DFT results

- Ag3Cu3Pt (Cmcm), -0.5% biaxial strain in the (100) plane: r²SCAN largest Cu–ligand distance in the first coordination shell 3.063 angstrom, ε_⊥ (normal to the (100) plane) 0.584 %
- Ag5Cu3 (P2/m), -0.8% biaxial strain in the (001) plane: r²SCAN largest Cu–ligand distance in the first coordination shell 3.074 angstrom, ε_⊥ (normal to the (001) plane) 0.995 %
- intermetallic YSc3Pd8Cu4 (Immm, no. 71): r²SCAN largest Cu–ligand distance in the first coordination shell 2.951 angstrom
- intermetallic Cu3Ni3Sn2 (Pm, no. 6), biaxial ε_∥ = +2.4%, (010) plane: r²SCAN largest Cu–ligand distance in the first coordination shell 2.957 angstrom, ε_⊥ (normal to the (010) plane) -2.088 %
- strontium copper indium sulfide SrCuInS3 (Cmcm, no. 63): r²SCAN largest Cu–ligand distance in the first coordination shell 2.369 angstrom
- Ba2FeCu3Ga10 (Cm), at 7.5 GPa: r²SCAN largest Cu–ligand distance in the first coordination shell 2.570 angstrom, ΔV/V_0 -8.746 %
- CoNiCu3 (Imm2): r²SCAN largest Cu–ligand distance in the first coordination shell 2.548 angstrom
- calcium copper oxide CaCu2O3 (Pmmn, no. 59), under uniaxial strain of +1.5% in the [100] direction: r²SCAN largest Cu–ligand distance in the first coordination shell 2.070 angstrom, mean strain normal to the load axis -0.558 %
- copper indium ditelluride (CuInTe2) (Pmn2_1, no. 31): r²SCAN largest Cu–ligand distance in the first coordination shell 2.639 angstrom
- Au3Cu (Pmmn), -0.8% biaxial strain in the (001) plane: r²SCAN largest Cu–ligand distance in the first coordination shell 2.852 angstrom, ε_⊥ (normal to the (001) plane) 1.015 %
- Hf2Ti2PdCu (Cmmm), -1.2% biaxial strain in the (001) plane: r²SCAN largest Cu–ligand distance in the first coordination shell 3.058 angstrom, ε_⊥ (normal to the (001) plane) 1.392 %
- intermetallic Pd3Cu3Au2 (Cmmm, no. 65), biaxial ε_∥ = +2%, (001) plane: r²SCAN largest Cu–ligand distance in the first coordination shell 2.818 angstrom, ε_⊥ (normal to the (001) plane) -2.990 %